Computed values

When monoclinic Cu3AgBr4Cl4 (No. 12) is calculated with LDA (remark: doubtful), the mixing energy relative to AgBrCl and CuBrCl in the P2/m structure is 6.348 meV per atom.